Simulation summary

Within GGA-PBEsol, Cs2Sn4Cl5Br5 [No. 8] (under uniaxial strain of +2.4% in the [100] direction, other dimensions fixed) is found to have a calculated direct band gap of 3.022 eV.